First-principles data

At the PBE0 level, Pd2Cl5F3 in Cm shows a calculated smallest valence-to-conduction band gap at the same k-point of 2.065 eV.